Computed values

YAsTe in Pnma
functional: r²SCAN+D4
bulk modulus B_0: 71 GPa

V2Pt3 intermetallic in No. 139
functional: DFT-r2SCAN
largest site-resolved magnetic moment: 1.02 Bohr magnetons
saturation magnetic polarisation J_s: 0.00 T
absolute value of the spin polarization at E_F: 0.00 %
energy advantage of parallel spin alignment over the best alternative arrangement: -43 meV per magnetic atom

La3Tl intermetallic in No. 221
functional: DFT-r2SCAN
average energy of a set of vacancies: 1.07 eV

YCu9Ga2 intermetallic in No. 141, H at an interstitial site (H_i)
functional: DFT-r2SCAN
binding energy of an extra hydrogen atom to the host lattice: 0.03 eV
ΔV_rel(H_i): 2.0 Å^3
total magnetic moment of the cell with one extra H atom relative to the pristine cell: 0.00 Bohr magnetons

gadolinium tin selenide (Gd2SnSe5) in No. 55
functional: DFT-r2SCAN
V/N: 24.5 Å³/atom

Hf3Tc2In intermetallic in No. 123
functional: DFT-r2SCAN
V/N: 18.8 Å³/atom

LiCo5Al6 intermetallic in No. 164
functional: DFT-r2SCAN
formation energy: -0.45 eV atom⁻¹

Zr54Os17 intermetallic in No. 71, (011)-oriented surface
functional: DFT-r2SCAN
γ_surf: 1.97 J m-2

RbLaAg2Sb2 in P-3m1
functional: r²SCAN+rVV10
magnetization M: 0.00 μ_B/atom

ZnCeSbO in No. 129
functional: r²SCAN+rVV10
remark: the magnetic order is undecided
magnetization M: 0.25 μ_B/atom

ordered Sr0.5Ca0.5UO4 in No. 166
functional: PBE0
calculated smallest direct gap: 4.88 eV
density ρ: 7.75 g cm⁻³
energy above the lowest-energy combination of other phases: 1 meV per atom

Pb2Sb2Te5 in No. 164, (0001)-oriented surface
functional: r²SCAN+rVV10
γ_surf: 0.16 J m-2

Ti4CrC5 in R-3m
functional: revTPSS
density ρ: 5.19 g cm⁻³
density of states at the Fermi energy: 0.19 per eV per atom

indium selenide (In5Se8) in No. 216, (100)-oriented surface
functional: r²SCAN+rVV10
workfunction: 6.06 eV

InAlP2 in P-4m2, (113) surface
functional: DFT-r2SCAN
γ_surf: 1.02 J m-2

yttrium magnesium niobium oxide (Y7MgNb8O32) in No. 1
functional: r²SCANh
calculated VBM–CBM gap: 1.79 eV

Mg16NS15 in No. 42, (010)-oriented surface
functional: DFT-r2SCAN
remark: perhaps lowered by a distortion
γ_surf: 0.77 J m-2

gadolinium nickel silicide (GdNiSi2) in No. 63, (131)-oriented surface
functional: DFT-r2SCAN
remark: on (131), O next to Gd, H to Gd and Si
r2SCAN E_act for H2O_ads dissociation: 0.45 eV
r²SCAN transition state energy for dissociative chemisorption of H2O: -0.421 eV

strontium zinc arsenide (Sr2Zn2As3) in No. 12
functional: DD-RSH-CAM with spin-orbit coupling
calculated smallest vertical gap relative to the band gap E_g, both from DD-RSH-CAM: 0.07 eV

SnHgCu2Se2S2 in No. 5, compare: mixture
functional: RPBE
volume V from the Hammer–Hansen–Nørskov functional (RPBE): 24.69 Å³/atom
E_form (GGA-RPBE): -0.211 eV atom⁻¹

Zn2SiO4 in I-42d, (110) surface
functional: DFT-r2SCAN
valence band maximum below the vacuum level: 7.91 eV

Ca5Nb4O15 in P-3c1
functional: DFT-HSE06
calculated smallest direct gap: 4.25 eV
calculated band gap in the presence of spin-orbit coupling: 4.22 eV

CeTmRu intermetallic in No. 62, (101)-oriented surface
functional: DFT-r2SCAN
γ_surf: 1.30 J m-2

CuSmAsO in No. 129
functional: DFT-HSE06
density ρ: 7.45 g cm⁻³
energy above the lowest-energy combination of other phases: 43 meV per atom

Mg3ZnS4 in Pmn21, neutral S vacancy, S-rich
functional: DFT-r2SCAN
defect formation enthalpy ΔH_f: 4.37 eV

titanium molybdenum carbide (Ti4MoC5) in No. 194
functional: DFT-r2SCAN
formation energy: -0.85 eV atom⁻¹

chalcopyrite LiInTe2 in I-42d
functional: DFT-HSE06
calculated VBM–CBM gap: 2.26 eV
experimental value: band gap 1.5 eV (tetragonal, direct)

SnCu6Y18Si5S42 in No. 146
functional: r²SCANh
calculated band gap in the presence of spin-orbit coupling: 2.77 eV
density ρ: 4.08 g cm⁻³
energy above the lowest-energy combination of other phases: 5 meV per atom

Pr2Co15Al2 intermetallic in No. 166, (0001)-oriented surface
functional: DFT-r2SCAN
γ_surf: 1.97 J m-2

praseodymium scandium silicide (Pr2ScSi2) in No. 127
functional: DFT-r2SCAN
average energy of a set of vacancies: 2.03 eV

cesium lanthanum zinc telluride (CsLaZnTe3) in No. 63, start: r²SCAN
functional: GW (G0W0 from r²SCAN)
calculated VBM–CBM gap: 2.71 eV
experimental value: band gap 2.12 eV (orthorhombic, approximate)

CrCuAs2S6 in No. 163
functional: r²SCAN+rVV10
G: 18 GPa
modulus of elasticity in tension: 46 GPa